Calculated properties

With a search for other structures (HSE06, from learned potentials' guesses), we obtain for Sr3Al2O6 in R-3 a ΔE from this crystal to the lowest-energy alternative found by structure search of -33 meV/atom.